PET-OMat-S (machine-learned potential) gives IrIn4 (Im-3m) (on the lattice of FeIn4) a bulk modulus B0 of 100 GPa.
MACE-MPA-0 (machine-learned potential) gives Y2Os2CGe2 (C2/m) a bulk modulus B0 of 114 GPa.